Simulation summary

With r2SCAN on r2SCAN+rVV10 geometries, we obtain for a C atom (bonded to 3 H and O; one of 4 alike) of intact adsorbed Hf(OMe)4 on fully oxygen-covered TiN(111), with the O adatoms extending the N sublattice and a third of them carrying H (coverage 1.08 per nm²) (remark: an idealized termination) a Bader charge on C in the ground state of 0.52 e and a spread of initial-state C 1s binding-energy shifts over like sites (maximum minus minimum) of 0.22 eV.